Computed values

| Crystal | System | Functional | Remark | Result |
|---|---|---|---|---|
| InGaZnO4 (amorphous) | Ga atom (bonded to 4 O; 3.82 Å from the defect) at an O vacancy (charge +2; the missing O was bonded to 3 In and 1 Ga; nearest metals In at 2.2 Å, Ga at 2.4 Å, In at 2.4 Å, In at 2.6 Å and Ga at 3.4 Å) | r²SCAN | such values missed their lab check; a learned potential made the glass | quadrupole interaction constant C_Q of the ⁷¹Ga nucleus -23.8 MHz; quadrupolar asymmetry parameter ηQ 0.88 |
| α-cristobalite SiO2(101) surface with 4.9 single silanols/nm² | etch step (*O)3SiBr + HCl(g) → (*O)3SiCl + HBr(g) (HCl replacing Br), 1.63 nm² surface cell | r2SCAN+rVV10 | - | product Si-Cl bond length (new bond) 2.04 Å |